Calculated properties

Crystal & Space group & System & Theory & Remark & Theoretical band gap [eV] \\
\hline
IrIn2O6 (iridium indium oxide) & Pnnm, orthorhombic & - & optB88-vdW & - & 0.00 \\
Rh-Co compound Rh4Co & I4/m, tetragonal & (110) facet, t_film = 4.2 Å & HSE06 & - & 0.00 \\
Th2N2S & P-3m1, trigonal & - & HISS+SOC & - & 2.80 \\
Ba-Ag compound BaAg2 & P6/mmm, hexagonal & (11-20) facet, t_film = 7.2 Å & HSE12 & - & 0.00 \\
Cs2CaClI3 & Immm & (100) surface, 10.7 Å film & HSE06 & - & 4.61 \\
Hf-Ti-Cu compound HfTi3Cu2 & P4mm, tetragonal & (110) facet, t_film = 6.3 Å & r2SCAN & - & 0.00 \\
Ir-Zn-Al compound Ir2ZnAl & - & thin film exposing the (110) face, thickness ≈ 13 Å, Co substituted for the outermost Ir & r2SCAN & - & 0.00 \\
Mn-Fe compound MnFe3 & P63/mmc, hexagonal & (0001) facet, t_film = 3.9 Å & PBEsol & doubtful & 0.00 \\
Pb4STe3 (100) & C2/m, monoclinic & t_film = 21.8 Å & HSE06@PBE & - & 1.16 \\
Pd6ZnSi (palladium zinc silicide) & I4/mmm, tetragonal & (100) facet, t_film = 10.1 Å & HSE03 & - & 0.00 \\
InAu2SbBi2 & R3m & (11-20) surface, 7.1 Å film & HSE06 & - & 0.00 \\
Na2InGaS4 (sodium indium gallium sulfide) & I-4, tetragonal & - & HSEsol & - & 3.37 \\